First-principles data

[r²SCAN+rVV10] a-SiO₂ with a surface OH coverage of 4.1 per nm², reaction O-[C8H11O2Si]* + MoO2Cl2 → O-MoOCl2(O[C8H11O2Si])* at a full inhibitor layer of trimethoxy(phenyl)silane (bound by SiPh(OMe)3 + H* → SiC8H11O2* + CH4O; 2.1 per nm²), less one molecule per cell,, surface cell area 1.45 nm² (remark: one patch of a glass that a learned potential made; the reference layer relaxed to a lower form; the slab has a lower form): partial charge of the reacting Si atom at the transition state from Bader analysis = 3.22 e, partial charge of the reacting Mo atom at the transition state from Bader analysis = 2.55 e